1. Sc2Pd9Pt (P4/mmm): r2SCAN states at Fermi level with spin-orbit coupling 0.68 per eV per atom